Within r2SCAN, AlZn2AgO4 [I-42m] is found to have a binding energy of a hydrogen-like donor of 55.2 meV, an orbital radius of a hydrogen-like donor of 14.6 Å and a static permittivity that screens a point charge of 8.9.

Within PBEsol, Sc5Ge2Te2 [Cmce] is found to have a bulk modulus of 79 GPa.

Within r2SCAN, Sc2RuGa8 [P4/mmm] is found to have a density of 6.71 g/cm³, an energy above competing phases of 11 meV/atom, a cohesive energy of 3.86 eV/atom and a states at Fermi level of 0.27 per eV per atom.

AlCdSbS [I212121] was studied in HSE06, where its net moment equals 0.00 μB/atom.